{"formula": "AgPt3AlGa", "sg": "Pmc21", "xc": "SevenNet-l3i5 (machine-learned potential)", "formation energy from the elements [eV atom⁻¹]": -0.56}
{"formula": "Ca8AuBi5", "sg": "I-4", "xc": "SOGGA", "remark": "doubtful: it includes the strain energy of another functional's geometry", "formation energy from the elements [eV atom⁻¹]": -0.83}
{"formula": "AlBAs2", "sg": "R3m", "xc": "PBEsol", "formation energy from the elements [eV atom⁻¹]": -0.02}
{"formula": "MnPdTe2", "sg": "R3m", "xc": "r2SCAN+rVV10", "formation energy from the elements [eV atom⁻¹]": -0.38}
{"formula": "Rh2Sb", "sg": "Pnma", "xc": "rev-vdW-DF2", "remark": "doubtful: it includes the strain energy of another functional's geometry", "formation energy from the elements [eV atom⁻¹]": 0.07}
{"formula": "SrAu2Ga2Sn", "sg": "P-3m1", "xc": "HSE06", "remark": "doubtful: it includes the strain energy of another functional's geometry", "formation energy from the elements [eV atom⁻¹]": -0.40}
{"formula": "OsFeP2", "sg": "Pmc21", "xc": "MS-B86bl", "formation energy from the elements [eV atom⁻¹]": -0.35}
{"formula": "ZrS2", "sg": "Fd-3m", "xc": "PET-OMAD-S (machine-learned potential)", "formation energy from the elements [eV atom⁻¹]": -1.58, "experimental value": "ZrS2 (P-3m1): formation enthalpy = -135.3 kcal/mol, or -1.956 eV/atom (298 K)"}